gaseous Sn(NEtMe)4, name: tetrakis(ethylmethylamido)tin / ωB97X-D3(BJ) / Hirshfeld charge on the Sn atom: 0.64 e / least positive Hirshfeld charge on one ethylmethylamido ligand: -0.17 e / most positive Hirshfeld charge on one ethylmethylamido ligand: -0.15 e
gaseous Sn(NEtMe)⁻, triplet, anion of: (ethylmethylamido)tin / ωB97X-D3(BJ) / Hirshfeld charge on the Sn atom: -0.48 e / Hirshfeld charge on the ethylmethylamido ligand: -0.52 e / Hirshfeld spin population on the Sn atom: 1.75 / Hirshfeld spin population on the ethylmethylamido ligand: 0.25
gaseous SnF4(C2H4)⁻, doublet, anion of: (ethylene)tetrafluorotin / ωB97X-D3(BJ) / Hirshfeld charge on the Sn atom: 0.63 e / least positive Hirshfeld charge on one F atom: -0.38 e / most positive Hirshfeld charge on one F atom: -0.34 e / Hirshfeld charge on the ethylene ligand: -0.19 e / Hirshfeld spin population on the Sn atom: 0.10 / lowest Hirshfeld spin population on one F atom: 0.00
gaseous SnF2(OH)2, name: difluorodihydroxotin / ωB97X-D3(BJ) / Hirshfeld charge on the Sn atom: 0.89 e / Hirshfeld charge on each F atom: -0.28 e / Hirshfeld charge on each hydroxo ligand: -0.16 e
gaseous Sn(vinyl)3, name: trivinyltin / ωB97X-D3(BJ) / Hirshfeld charge on the Sn atom: 0.37 e / Hirshfeld charge on each vinyl ligand: -0.12 e / Hirshfeld spin population on the Sn atom: 0.71 / Hirshfeld spin population on each vinyl ligand: 0.10
gaseous SnFI3, name: fluorotriiodotin / ωB97X-D3(BJ) / Hirshfeld charge on the Sn atom: 0.43 e / Hirshfeld charge on the F atom: -0.29 e / Hirshfeld charge on each I atom: -0.05 e
gaseous SnH2(CO), name: carbonyldihydridotin / ωB97X-D3(BJ) / Hirshfeld charge on the Sn atom: 0.13 e / Hirshfeld charge on each H atom: -0.13 e / Hirshfeld charge on the carbonyl ligand: 0.12 e
gaseous Sn(NH2)3⁺, singlet, cation of: triamidotin / ωB97X-D3(BJ) (remark: a structure keeps a stray imaginary mode) / Hirshfeld charge on the Sn atom: 0.96 e / Hirshfeld charge on each amido ligand: 0.01 e